First-principles data

otherwise H-covered Si(001)-2×1, with one Ga atom in the nearest like top site that isn't bonded to the site, reaction SiHCl3(g) → SiHCl2* + Cl* (dissociative adsorption) at the two atoms of one dimer (bare Si and bare Si), no H on Ga, 2.36 nm² cell
functional: transition-state theory on RPBE//r2SCAN+rVV10
remark: r2SCAN+rVV10 missed its lab check on barriers
log10 of the rate of crossing the barrier in s⁻¹ (from the gas at 1 Torr, per free site, 400 °C): -2.5
log10 of the rate of crossing the barrier in s⁻¹ (from the gas at 1 Torr, per free site, 600 °C): -1.6
log10 of the rate of crossing the barrier in s⁻¹ (from the gas at 1 Torr, per free site, 800 °C): -1.0
log10 of the rate of crossing the barrier in s⁻¹ (from the gas at 1 Torr, per free site, 1000 °C): -0.5

CH₃CHO_ads on ruthenium (10-15)
functional: optB88-vdW//rev-vdW-DF2
remark: the same calculation in rev-vdW-DF2 missed its lab check
adsorption energy (negative if bound): -1.71 eV
formation energy (against CH4(g), H2O(g) and H2(g)): 0.78 eV

Mo(110) surface with a 1/2 ML (2×1) oxygen overlayer in threefold sites, surface Mo atom (bonded to O and 10 Mo, and to O of the adsorbate; 1.0 Å below the adsorbate-free surface's top heavy atom) beside intact adsorbed benzaldehyde, coverage 0.89 per nm²
functional: r2SCAN on r2SCAN+rVV10 geometries
Bader charge of Mo (ground state): 0.68 e
Bader charge of Mo (with the core hole, counting its charge): 0.23 e

dissociative attachment process e + SiF₂(OH)₂ → F + SiF(OH)₂⁻ in the gas phase
functional: ωB97M-V//ωB97X-D3(BJ)
remark: not checked against measurements
thermochemical threshold energy at 0 K: 5.28 eV

gas-phase reaction Mo(MeCp)(CO)2(NO) + Si(OH)4 → Mo(OSi(OH)3)(CO)2(NO) + MeCpH, second reactant: a molecular model of a silanol, in a model with no Si-H; surface modeled: silica; MeCpH: 1-methylcyclopentadiene
functional: transition-state theory with Eckart tunneling on PW6B95-D3(BJ)//ωB97X-D3(BJ)
remark: not checked against measurements; another of the model's groups binds in the highest saddle, which may lie too low; part of the path wasn't followed, so the barrier may be higher
log10 of the rate constant in cm³ molecule⁻¹ s⁻¹ (100 °C, high-pressure limit): -32.1
log10 of the rate constant in cm³ molecule⁻¹ s⁻¹ (200 °C, high-pressure limit): -28.8
log10 of the rate constant in cm³ molecule⁻¹ s⁻¹ (300 °C, high-pressure limit): -26.6
log10 of the rate constant in cm³ molecule⁻¹ s⁻¹ (400 °C, high-pressure limit): -25.0

I/HfSi(210) (adatom, Si-terminated surface, b < c < a)
functional: detailed balance with unit sticking on r2SCAN+rVV10//rev-vdW-DF2
remark: the same calculation in rev-vdW-DF2 missed its lab check on binding energies
log10 of the desorption rate constant in s⁻¹ (200 °C): -17.4
log10 of the desorption rate constant in s⁻¹ (300 °C): -12.0
log10 of the desorption rate constant in s⁻¹ (400 °C): -8.1

surface step H₂O* + Cl* → HCl* + OH* on γ-TiAl(110) terminated by Al
functional: optB88-vdW//rev-vdW-DF2
remark: the same calculation in rev-vdW-DF2 missed its lab check; a lower minimum lies just before the saddle
activation barrier from the separately adsorbed reactants: 0.49 eV

amorphous SiO₂ with 4.1 × 10¹⁴ F atoms/cm², etch step (*O)SiF3 + CH3F(g) → *OCH3 + SiF4(g) (CH3F breaking the last Si-O back bond; once the site has reacted with 1 HF), at the Si that starts bonded to F at 1.56, F at 1.57, F at 1.57 and O at 1.61 Å, whose 1.61 Å bond breaks, 1.45 nm² cell
functional: RPBE//r2SCAN+rVV10
remark: r2SCAN+rVV10 missed its lab check on barriers; one patch of a glass that a learned potential made; one site of one small amorphous model; the surface is metastable, as it has a lower form
activation barrier (from the adsorbed state): 2.68 eV
transition-state energy (relative to the separated reactants): 2.88 eV
reverse barrier (from the adsorbed products): 2.96 eV
overall barrier (largest rise from any state to a later one, desorption included): 2.88 eV

oxygen atom at a regular site near the amorphous Al₂O₃/amorphous InGaZn₄O₇ interface, 0.2 Å into the amorphous InGaZn4O7 from interface 2, total charge +1, reaction: O-H → H on another O, sought towards the channel's middle
functional: r2SCAN + harmonic transition-state theory
remark: one path at one site in one model; only H's modes are counted, with one too many at the saddle; no tunnelling; not checked against measurements
kinetic isotope effect on the forward rate, hydrogen over deuterium (at 125 °C): 1.2
kinetic isotope effect on the forward rate, hydrogen over deuterium (at 400 °C): 1.1
kinetic isotope effect on the reverse rate, hydrogen over deuterium (at 125 °C): 1.2
kinetic isotope effect on the reverse rate, hydrogen over deuterium (at 400 °C): 1.1

the gas-phase ion-pair formation e⁻ + ZrF2(OH)2 → ZrF(OH)2⁺ + F⁻ + e⁻
functional: CCSD(T)//ωB97X-D3(BJ)
remark: not checked against measurements
thermochemical threshold energy at 0 K: 10.24 eV

S-site substitutional O₂ in a single layer of GaS in vacuum
functional: rev-vdW-DF2
remark: such values missed their lab check
transition level above valence band (0/-1): 2.59 eV
transition level below conduction band (0/-1): -0.16 eV
transition level relative to the vacuum level (0/-1): -3.85 eV

the aqueous equilibrium [WO2(OH)2(H2O)2] + C6H6O ⇌ [WO2(C6H5O)(OH)(H2O)2] + H2O, ligand, in any protonation state: phenolate
functional: ωB97M-V/SMD//B3LYP-D4 with no outer waters
remark: not checked against measurements, and ωB97M-V/SMD's mean absolute error on binding constants is 8.1 log units
log10 of the equilibrium constant at 25 °C: -2.1
standard Gibbs energy of reaction at 25 °C: 11.8 kJ/mol

monoclinic HfO2 (P21/c), La on Hf's site next to a vacancy of O, on the O site with 3 Hf neighbours at a mean 2.08 Å, net spin 0 μB at charge -1 and 1 μB at charge -2
functional: r²SCAN
remark: one charge would lose its carrier to a band; the host also self-traps holes; such values missed their lab check
emission width at 0 K (hole capture at charge -2): 0.47 eV

dissociative attachment process e + CHClBrI → Br + CHClI⁻ in the gas phase
functional: r2SCAN-D4//ωB97X-D3(BJ)
remark: not checked against measurements
thermochemical threshold energy at 0 K: 0.82 eV

clean (100) surface of TiN, reaction MoF6 → MoF6* (between the inhibitors) at a full inhibitor layer of bis(dimethylamino)dimethylsilane (bound by SiMe2(NMe2)2 → SiC4H12N* + C2H6N*; 1.1 per nm²), less one molecule per cell,, 1.78 nm² cell, gas at 10 Pa
functional: transition-state theory on optB88-vdW//r2SCAN+rVV10
remark: not checked against measurements; a lower path may exist; from a constrained structure, not a true saddle; the top may be a constrained point on the way into the layer; with estimated vibrations
log10 of the net rate per site in s⁻¹, ignoring competing reactions (250 °C): -17.9
log10 of the net rate per site in s⁻¹, ignoring competing reactions (400 °C): -10.7
log10 of the net rate per site in s⁻¹, ignoring competing reactions (550 °C): -6.0

parallel bilayer WSe₂ on the sliding pathway with initial state AbA BcB and final state AbA CaC, under a vertical pressure of 0.5 GPa, sites lettered from the bottom, anions in capitals
functional: optB86b-vdW
remark: the same calculation in r2SCAN+rVV10 missed its lab check; sensitive to the choice of valence shells
width of a shear domain wall (Frenkel-Kontorova model): 3.78 nm

LiSr₂Ge₃ (lithium strontium germanide) (Fddd), r2SCAN structure, axes a < b < c
functional: LAK
remark: its Fermi surface is small, so slight doping could change this greatly
ballistic conductance per area (across the (111) plane): 0.0420 ×10¹⁵ S/m²

amorphous oxide of Ga and Zn in the atomic ratio 1:1, O atom (bonded to 2 Ga and 1 Zn at 1.84 to 2.06 Å), defect-free, quenched sample 1
functional: r²SCAN
remark: such values missed their lab check; a learned potential made the glass
quadrupole coupling C_Q of ¹⁷O: 5.67 MHz
field-gradient asymmetry η: 0.30

interstitial O₂ in a-InGaZnO₄, at a site beside a void where it rests at charge 0 as a triplet O2 molecule, with O bonded to no metal, and O bonded to no metal
functional: r²SCAN
remark: a learned potential made the glass; not checked against measurements, and a related check on crystals missed; one site in one model; includes a lasting rearrangement of the glass
transition level below conduction band (0/-2): 0.43 eV
transition level below conduction band (0/-1): 0.75 eV

hexagonal gallium nitride, interstitial argon atom (Arᵢ)
functional: r2SCAN with HSE06 band edges
remark: the carriers may be the host's own; a lower state may be missing; such peaks were too low in GaN
emission peak if radiative (electron capture at charge +1): 0.82 eV

wet-etch step in which HF and H₃O⁺ in water jointly break the Si-Ge bond of the SiGe cluster model Si(GeH₃)(OH)₂-GeH₃, 3 further explicit waters, etchant at 1 mol/L, its parts already together, associative path
functional: LC-ωPBE-D3(BJ)/SMD//B3LYP-D4
remark: this method missed its lab check
Gibbs energy of the reactant complex relative to the separated reactants (25 °C): 17.3 kJ/mol
Gibbs energy of the first transition state relative to the separated reactants (Si-F forms and H transfer, 25 °C): 70.8 kJ/mol
Gibbs energy of the first intermediate relative to the separated reactants (adduct, 25 °C): 72.9 kJ/mol
Gibbs energy of the second transition state relative to the separated reactants (Si-Ge breaks, 25 °C): 97.2 kJ/mol
Gibbs energy of the second intermediate relative to the separated reactants (with the bond broken and a new group on the center, 25 °C): 83.0 kJ/mol
Gibbs energy of the product complex relative to the separated reactants (25 °C): -87.1 kJ/mol

H₃PO₄-mediated Si–N bond breaking with H₃O⁺ participation in the SiF₃-N(SiH₃)₂ cluster model of SiN_x in aqueous media, 3 further explicit waters, etchant at 1 mol/L, its parts already together, associative path
functional: LC-ωPBE-D3(BJ)/SMD//B3LYP-D4
remark: this method missed its lab check
Gibbs energy of the reactant complex relative to the separated reactants (25 °C): 27.6 kJ/mol
Gibbs energy of the first transition state relative to the separated reactants (Si-O forms, 25 °C): 31.4 kJ/mol
Gibbs energy of the first intermediate relative to the separated reactants (adduct, 25 °C): 14.4 kJ/mol
Gibbs energy of the second transition state relative to the separated reactants (H transfer, 25 °C): 26.7 kJ/mol
Gibbs energy of the second intermediate relative to the separated reactants (adduct, 25 °C): 7.7 kJ/mol
Gibbs energy of the third transition state relative to the separated reactants (Si-N breaks, 25 °C): 28.1 kJ/mol

gaseous NbBr4, 10 Pa in 100 Pa of N2
functional: unimolecular rate theory on PBE0-D3(BJ)
remark: the same calculation in ωB97M-V missed its lab check on main-group rates
log10 of an upper bound on the total one-step unimolecular decomposition rate in s⁻¹ (100 °C): -30.3
log10 of an upper bound on the total one-step unimolecular decomposition rate in s⁻¹ (200 °C): -20.6
log10 of an upper bound on the total one-step unimolecular decomposition rate in s⁻¹ (300 °C): -14.5
log10 of an upper bound on the total one-step unimolecular decomposition rate in s⁻¹ (400 °C): -10.4

3C polytype of SiC (F-43m) with aluminum substituting for 6.25% of the silicon at a dopant density of 3.0×10²¹ cm⁻³, periodic array of neutral dopants, at the undoped r2SCAN lattice, no spin-orbit coupling
functional: LAK on r2SCAN geometries
remark: not checked against measurements
Fermi level below the valence band edge: 0.216 eV
Fermi level below the conduction band edge: 2.336 eV